Computed values

Compound; Case; Method; Remark; Hf 4f7/2 BE (vs. E_vac of the adsorbate-free surface, one-point calibration to experiment) [eV]
bare, unpassivated (-111) surface of the monoclinic polymorph of HfO2; "surface Hf atom (bonded to 6 O, and to O of the adsorbate; 1.2 Å below the adsorbate-free surface's top heavy atom) beside reacted H2O (split into OH (on Hf) and H (on O)), surface concentration Γ = 0.76 nm⁻²"; HSE06 ΔSCF on r²SCAN+rVV10 geometries; "its lab check passed, but had no case like this; its calibration, in a metal, may not carry over; other products may be lower; less sure for a transition metal in a compound"; 21.37